DFT results

Formula; Space group; System; Theory; E_vac − E_CBM [eV]
Bi6MgNb3O18; P1; (001) surface, ending in 2 O over 2 Bi, from the bulk band edges; r2SCAN; 5.13